Simulation summary

TaNb3C4 [Cmmm, no. 65], under biaxial strain of +1% in the (001) plane
functional: DFT-PBE
DOS near EF (about ±0.2 eV): 0.357 states/eV per atom
strain energy per atom: 4.405 meV atom⁻¹
average in-plane stress (tensile positive): 6.208 GPa

Sc2RuAlO6 [P4/mmm, no. 123]
functional: DFT-PBEsol
formation energy from the elements: -2.2 eV per atom